Simulation summary

Task: estimate the r2SCAN result for the recoil ejection of O from the surface of initially clean Al(110) with 17.8 O atoms added per nm² (O knocked outward at 0° to the surface normal, no atom higher, 2 O-Al bonds to the substrate, 0.90 nm² supercell at 0 K).
Answer: mean length of its O–Al bonds with the surface prior to the kick 1.70 Å, Bader charge on the kicked O atom before the kick -1.62 e and mean partial charge from Bader analysis on the aluminum attached to it before momentum transfer 2.46 e